DFT results

We ran r2SCAN on the (101) surface of Rh2FeSb in I4/mmm (ending in Sb over Rh) and found that its work function is 4.65 eV.